DFT results

At the HSE06+D3 level, Cu2 Ge1 Se1 Te2 (space group No. 36) shows a cell volume per atom of 24.0 Å³ per atom.
According to r2SCAN, harmonic, ordered Sc0.5Ga0.5N (space group No. 33) has a maximum phonon frequency (r2SCAN) of 746 1/cm, a lowest r2SCAN vibrational frequency among modes that double the unit cell (negative for an imaginary mode) of 89 1/cm, an edge wavenumber ratio ν_high/ν_low for the first gap in the r2SCAN lattice vibration spectrum (1 in the absence of a gap) of 1.18 and a volumetric heat capacity at 298 K in the harmonic approximation (r2SCAN) of 2.369 MJ/(m³·K).
At the r2SCANh level, Ge1 O1 (space group No. 19) shows a cell volume per atom of 15.3 Å³ per atom.
According to PBEsol, the (11-26) surface of Ga3Te (space group R-3m) has a surface energy σ of 0.40 J/m^2.